DFT results

Formula, Case, Functional, Remark, Result
the reaction MoO2I2* → MoO2I* + I* on Mo(321) precovered with 10.8 O per nm², 1.11 nm² cell, harmonic transition-state theory on r²SCAN+rVV10//rev-vdW-DF2, "the same calculation in rev-vdW-DF2 missed its lab check on clean surfaces' barriers; the layer rearranges into a higher form than its reference, and a lower one may exist; may be too fast, as any rise to the separated fragments isn't counted", "log₁₀ of the reaction probability per gas-surface collision at 300 °C, without blocking by the layer 0.0"
reaction Ir(CH2CHCHCH2)(Cp)* → Ir(Cp)* + CH2CHCHCH2* on Ir(211) precovered with 7.7 NH per nm², 1.82 nm² cell, harmonic transition-state theory on optB88-vdW//rev-vdW-DF2, "the same calculation in rev-vdW-DF2 missed its lab check on clean surfaces' barriers; the barrier may be too high, as the path starts above the reactants' lowest state; any barrier to entering the layer is left out; may be too fast, as any rise to the separated fragments isn't counted", "log₁₀ of the reaction probability per gas-surface collision at 300 °C, without blocking by the layer 0.0"
reaction Ni(Me-amd)2* → Ni(CH3NC(CH3)NCH2)(Me-amd)* + H* on Al/Ni-terminated NiAl(110) precovered with 2.4 Me-amd per nm², "1.64 nm² cell, Me-amd: N,N'-dimethylacetamidinate", harmonic transition-state theory on optB88-vdW//rev-vdW-DF2, "the same calculation in rev-vdW-DF2 missed its lab check on clean surfaces' barriers; any barrier to entering the layer is left out; may be too fast, as any rise to the separated fragments isn't counted", "log₁₀ of the reaction probability per gas-surface collision at 300 °C, without blocking by the layer -5.5"
reaction chd* → cyclo[CH2CHCHCHCHCH]* + H* on Ru(0001) precovered with 1.3 PhEt per nm², "1.59 nm² cell, PhEt: ethylbenzene, chd: 1,3-cyclohexadiene", harmonic transition-state theory on RPBE//rev-vdW-DF2, "any barrier to entering the layer is left out; may be too fast, as any rise to the separated fragments isn't counted", "log₁₀ of the reaction probability per gas-surface collision at 300 °C, without blocking by the layer -5.7"
CH₃CH(CH₃)OH(ad) → CH₃CH(CH₃)O(ad) + H(ad) on EtCp/Rh(111) (EtCp precoverage 1.9 × 10¹⁴ cm⁻²), 1.57 nm² cell, harmonic transition-state theory on r²SCAN+rVV10//rev-vdW-DF2, "the same calculation in rev-vdW-DF2 missed its lab check on clean surfaces' barriers; any barrier to entering the layer is left out; the slab's lower magnetic state isn't used; may be too fast, as any rise to the separated fragments isn't counted", "log₁₀ of the reaction probability per gas-surface collision at 300 °C, without blocking by the layer -1.4"
the reaction SiH2Cl2* → SiH2Cl* + Cl* on Si-terminated tetragonal WSi2(112) precovered with 8.0 Cl per nm², 1.24 nm² cell, harmonic transition-state theory on RPBE//rev-vdW-DF2, "the layer has a lower arrangement that the search missed; the barrier may be too high, as the path starts above the reactants' lowest state; the surface itself rearranges; counts from the reactant's rearranged layer; the top may be too high, as its layer is in a higher form than the reactant's; may include a further rebuilding of the surface", "log₁₀ of the reaction probability per gas-surface collision at 300 °C, without blocking by the layer -33.2"
reaction Sc(MeCp)3* → Sc(cyclo[C(CH2)CHCHCHCH])(MeCp)2* + H* on Al/Sc-terminated Al3Sc(111) precovered with 6.9 H per nm², 2.03 nm² cell, harmonic transition-state theory on optB88-vdW//rev-vdW-DF2, "the same calculation in rev-vdW-DF2 missed its lab check on clean surfaces' barriers; the barrier may be too high, as the path starts above the reactants' lowest state; the search may have missed a lower arrangement of the layer; any barrier to entering the layer is left out; may be too fast, as any rise to the separated fragments isn't counted", "log₁₀ of the reaction probability per gas-surface collision at 300 °C, without blocking by the layer -6.1"
reaction Cu(P(CH3)3)(Cp)* → Cu(P(CH3)3)* + (Cp)* on Al-terminated θ-CuAl2(001) precovered with 16.4 H per nm², 1.83 nm² cell, harmonic transition-state theory on r²SCAN+rVV10//rev-vdW-DF2, "the same calculation in rev-vdW-DF2 missed its lab check on clean surfaces' barriers; the saddle has no imaginary mode on a rigid slab; the surface itself rearranges; may include a further rebuilding of the surface; any barrier to entering the layer is left out; may be too fast, as any rise to the separated fragments isn't counted", "log₁₀ of the reaction probability per gas-surface collision at 300 °C, without blocking by the layer 0.0"
reaction Si3H8* → SiH3SiH2* + SiH3* on Si-terminated PtSi(011) (axes b < a < c) precovered with 15.8 Si per nm², 1.58 nm² cell, harmonic transition-state theory on RPBE//rev-vdW-DF2, the search may have missed a lower arrangement of the layer, log₁₀ of the surface reaction probability per collision from the gas phase at 300 °C -17.2
SiHCl₃* → SiHCl₂* + Cl* over Si-terminated tetragonal MoSi₂(112) in the presence of 1.8 C₆H₆ per nm², 1.65 nm² cell, harmonic transition-state theory on RPBE//rev-vdW-DF2, a lower path may have been missed; the saddle is mainly another motion than the bond's breaking, "log₁₀ of the reaction probability per gas-surface collision at 300 °C, without blocking by the layer -11.7"
reaction NiCp(NO)* → Ni(cyclo[CCHCHCHCH])(NO)* + H* on Ni-terminated δ-Ni2Si(100) (axes b < a < c) precovered with 7.6 H per nm², 1.05 nm² cell, harmonic transition-state theory on r²SCAN+rVV10//rev-vdW-DF2, "the same calculation in rev-vdW-DF2 missed its lab check on clean surfaces' barriers; the barrier may be too high, as the path starts above the reactants' lowest state; the layer rearranges into a higher form than its reference, and a lower one may exist; may be too fast, as any rise to the separated fragments isn't counted", "log₁₀ of the reaction probability per gas-surface collision at 300 °C, without blocking by the layer 0.0"
reaction NiCl₂* → NiCl* + Cl* on Si-terminated NiSi₂(111) precovered with 8.7 Cl per nm², 1.15 nm² cell, harmonic transition-state theory on optB88-vdW//rev-vdW-DF2, the same calculation in rev-vdW-DF2 missed its lab check on clean surfaces' barriers; the saddle has no imaginary mode on a rigid slab; the surface itself rearranges; any barrier to entering the layer is left out, "log₁₀ of the reaction probability per gas-surface collision at 300 °C, without blocking by the layer -3.3"
the reaction TiCpCl3* → TiCl3* + (Cp)* on Al-terminated γ-TiAl(110) precovered with 7.3 Cl per nm², 1.37 nm² cell, harmonic transition-state theory on RPBE//rev-vdW-DF2, "the surface itself rearranges; the program warned about an electronic state; counts from the reactant's rearranged layer; the search may have missed a lower arrangement of the layer; may include a further rebuilding of the surface; the layer is metastable; a lower path may have been missed; only an estimate, as no saddle converged; may be too fast, as any rise to the separated fragments isn't counted", "log₁₀ of the reaction probability per gas-surface collision at 300 °C, without blocking by the layer -31.7"
Si₂Cl₆* → SiCl₂SiCl₃* + Cl* on Co/Si-terminated CoSi(100) with 1.3 iPr-amd per nm², "1.56 nm² cell, iPr-amd: N,N'-diisopropylacetamidinate", harmonic transition-state theory on RPBE//rev-vdW-DF2, "may be too fast, as any rise to the separated fragments isn't counted", "log₁₀ of the reaction probability per gas-surface collision at 300 °C, without blocking by the layer -18.4"
reaction RuCl₄* → RuCl₃* + Cl* on Ru/Si-terminated CsCl-type RuSi(110) with 16.5 Ru per nm² preadsorbed, 0.97 nm² cell, harmonic transition-state theory on optB88-vdW//rev-vdW-DF2, "the same calculation in rev-vdW-DF2 missed its lab check on clean surfaces' barriers; the program warned about an electronic state; may be too fast, as any rise to the separated fragments isn't counted", log₁₀ of the surface reaction probability per collision from the gas phase at 300 °C 0.0
Cl loss from adsorbed RhCl(CO)₂ to give Rh(CO)₂* and Cl* on the Al/Rh termination of RhAl(110) after preadsorption of 5.9 CH₃/nm², 1.01 nm² cell, harmonic transition-state theory on rev-vdW-DF2, "this method missed its lab check on clean surfaces' barriers; any barrier to entering the layer is left out; no saddle, as the path falls straight to the products; may be too fast, as any rise to the separated fragments isn't counted", "log₁₀ of the reaction probability per gas-surface collision at 300 °C, without blocking by the layer 0.0"